Simulation summary

Formula & Space group & System & Method & Remark & Result \\
\hline
TaNb$_{2}$N$_{3}$ & P-6m2 & - & PBE & doubtful & DOS within ~0.2 eV of E$_{F}$ 0.085 states/eV per atom \\
NbMo & Pm-3m & - & MS2 & - & DOS within ~0.2 eV of E$_{F}$ 0.582 states/eV per atom \\
ZrTa$_{3}$C$_{4}$ & Pmmm & - & WC & - & DOS within ~0.2 eV of E$_{F}$ 0.324 states/eV per atom \\
Ni$_{2}$Ga$_{3}$ & P-3m1 & - & PBEsol & - & DOS within ~0.2 eV of E$_{F}$ 0.280 states/eV per atom; Drude plasma energy ħω_p averaged over directions 5.502 eV; free-carrier plasma energy in the ab plane 5.906 eV; c-axis Drude plasma frequency 4.588 eV; direction-averaged resistivity scaling figure of merit (ρ$_{0λ}$) 12.76 10⁻¹⁶ Ω m²; in-plane ρλ product 11.21 10⁻¹⁶ Ω m² \\
WRu$_{2}$Al & Fm-3m & - & LDA & - & DOS within ~0.2 eV of E$_{F}$ 0.948 states/eV per atom; ⟨v$_{F}$⟩ 2.634 10⁵ m/s \\
fluorite-type ScH$_{2}$ & - & - & PBEsol & - & DOS within ~0.2 eV of E$_{F}$ 0.233 states/eV per atom; ⟨v$_{F}$⟩ 5.665 10⁵ m/s; Drude plasma energy ħω_p averaged over directions 4.797 eV; direction-averaged resistivity scaling figure of merit (ρ$_{0λ}$) 12.37 10⁻¹⁶ Ω m² \\
PdS & P63/mmc & - & PBEsol & - & DOS within ~0.2 eV of E$_{F}$ 0.483 states/eV per atom; ⟨v$_{F}$⟩ 4.308 10⁵ m/s; Drude plasma energy ħω_p averaged over directions 4.494 eV; free-carrier plasma energy in the ab plane 3.615 eV; c-axis Drude plasma frequency 5.870 eV; direction-averaged resistivity scaling figure of merit (ρ$_{0λ}$) 14.47 10⁻¹⁶ Ω m² \\
ScAuGe & P6$_{3}$mc & -0.5% equibiaxial strain in (0001) & PBE & doubtful & DOS within ~0.2 eV of E$_{F}$ 0.179 states/eV per atom \\